At the DFT-r2SCAN level, tetragonal Sc₃Ni₂ (I4/mmm) shows a theoretical density of 4.73 g/cm³, an energy above the lowest-energy combination of other phases of 34 meV per atom, a cohesive energy of 4.63 eV/atom and a D(EF) of 0.79 per eV per atom.
According to an independent-particle absorption spectrum (r²SCAN+rVV10, shifted to HSE06's gap), Li7Cu2N3 (R-3m) has a theoretical absorption onset relative to the band gap of 0.68 eV, a birefringence at a wavelength of 589 nm of 1.076 and a n at 589 nm of 2.94.
At the HSEsol level, orthorhombic ZrPtGe (Pnma) shows a theoretical density of 11.95 g/cm³ and an energy above the lowest-energy combination of other phases of -204 meV per atom.
At the DFT-HSE06 level, monoclinic MgPtAu₂O₄ (P2/m) shows a net spin moment of 0.00 μ_B/atom.
According to DFT-r2SCAN, the orthorhombic Fe₂CuGe₂ (2 1 1) surface (Pmma) has a work function of 4.54 eV.
At the r²SCAN+rVV10 level, monoclinic Sc₄SiTe₃ (P2/c) shows an elastic shear modulus of 42 GPa and a modulus of elasticity of 106 GPa.
At the TASK level, triclinic Rb₄SnO₄ (P1̄) shows a theoretical energy band gap of 4.48 eV.
At the AMSET without the carriers' screening of phonons (r²SCAN's bands fitted to HSE06's, with spin-orbit coupling) level, orthorhombic Mg₂InSbN₄ (Pmn2₁) shows a fraction of electron scattering due to polar phonons in the pure crystal at 900 K of 93 %, an AMSET n-type PF_best/PF_worst at 900 K and the optimal doping for the best axis of 1.2, a maximum n-type power factor along the best axis at 900 K (AMSET) of 5.1 μW/(cm K²), an electrical conductivity at an electron concentration of 10¹⁹ cm⁻³ and 900 K (AMSET) of 79 S/cm and a μn from AMSET at 900 K and 10¹⁹ electrons/cm³ of 49 cm² V⁻¹ s⁻¹.